formula  theory  remark  result
junction between In0.5Al0.1875Ga0.3125P and GaAs on a (110) GaAs substrate  HSE06 + spin-orbit coupling  -  E_c(GaAs) - E_c(In0.5Al0.1875Ga0.3125P) -0.273 eV; E_v(In0.5Al0.1875Ga0.3125P) - E_v(GaAs) -0.575 eV; calculated E_g(In0.5Al0.1875Ga0.3125P) 2.15 eV; calculated E_g(GaAs) 1.30 eV
junction between In0.875Al0.125As0.5P0.5 and InxAl1−xP (x = 0.875) on a (110) InP substrate  HSE06 + spin-orbit coupling  -  E_c(In0.875Al0.125P) - E_c(In0.875Al0.125As0.5P0.5) 0.155 eV; E_v(In0.875Al0.125As0.5P0.5) - E_v(In0.875Al0.125P) 0.265 eV; calculated E_g(In0.875Al0.125As0.5P0.5) 1.12 eV; calculated E_g(In0.875Al0.125P) 1.54 eV
Zn0.3125Cd0.6875Se/Cd0.6875Mg0.3125S0.375Se0.625 on InP(001)  HSE06 + spin-orbit coupling  -  E_c(Cd0.6875Mg0.3125S0.375Se0.625) - E_c(Zn0.3125Cd0.6875Se) 0.191 eV; E_v(Zn0.3125Cd0.6875Se) - E_v(Cd0.6875Mg0.3125S0.375Se0.625) 0.399 eV; calculated E_g(Zn0.3125Cd0.6875Se) 1.56 eV; calculated E_g(Cd0.6875Mg0.3125S0.375Se0.625) 2.15 eV
junction between β-(AlxGa1−x)2O3 (x = 0.625) and β-Al1.5In0.25Ga0.25O3 on a (001) β-Al0.5Ga1.5O3 substrate  a dielectric-dependent hybrid + spin-orbit coupling  -  E_c(β-Al1.5In0.25Ga0.25O3) - E_c(β-Al1.25Ga0.75O3) -0.261 eV; calculated E_g(β-Al1.25Ga0.75O3) 6.49 eV; calculated E_g(β-Al1.5In0.25Ga0.25O3) 6.31 eV
junction between BaxPb1−xZrO3 (x = 0.5) and BaSnO3 on a (001) LaInO3 substrate  a dielectric-dependent hybrid + spin-orbit coupling  this method failed a lab check: barrier for electrons  E_c(BaSnO3) - E_c(Ba0.5Pb0.5ZrO3) -2.20 eV
junction between ZnSe1−xTex (x = 0.125) and ZnSe on a (001) ZnSe substrate  HSE06 + spin-orbit coupling  -  E_c(ZnSe) - E_c(ZnSe0.875Te0.125) -0.0229 eV; E_v(ZnSe0.875Te0.125) - E_v(ZnSe) 0.275 eV; calculated E_g(ZnSe0.875Te0.125) 2.07 eV; calculated E_g(ZnSe) 2.32 eV
junction between ZnxCd1−xSe (x = 0.375) and Cd0.6875Mg0.3125S0.875Se0.125 on a (001) InP substrate  HSE06 + spin-orbit coupling  -  E_c(Cd0.6875Mg0.3125S0.875Se0.125) - E_c(Zn0.375Cd0.625Se) 0.226 eV; E_v(Zn0.375Cd0.625Se) - E_v(Cd0.6875Mg0.3125S0.875Se0.125) 0.671 eV; calculated E_g(Zn0.375Cd0.625Se) 1.62 eV; calculated E_g(Cd0.6875Mg0.3125S0.875Se0.125) 2.52 eV
junction between Zn0.125Cd0.5625Mg0.3125S and Zn0.5625Cd0.375Mg0.0625S on a (001) Hg0.0625Mg0.9375S substrate  HSE06 + spin-orbit coupling  -  E_c(Zn0.5625Cd0.375Mg0.0625S) - E_c(Zn0.125Cd0.5625Mg0.3125S) 0.130 eV; E_v(Zn0.125Cd0.5625Mg0.3125S) - E_v(Zn0.5625Cd0.375Mg0.0625S) -0.243 eV; calculated E_g(Zn0.125Cd0.5625Mg0.3125S) 2.81 eV; calculated E_g(Zn0.5625Cd0.375Mg0.0625S) 2.70 eV